* tetragonal rutile stannic oxide, Sn-site Pd, charge +1, spin 1/2, about C2v symmetry, nucleus: Sn with 6 O at 2.06 to 2.07 Å, 3.71 Å from the atom with the most spin, mean of 2 alike: HSE06 (remark: the isotropic part lacks core polarization) ¹¹⁹Sn isotropic hyperfine parameter 3.86 MHz, ¹¹⁹Sn dipolar hyperfine coupling T (A∥ = a_iso + 2T) -0.49 MHz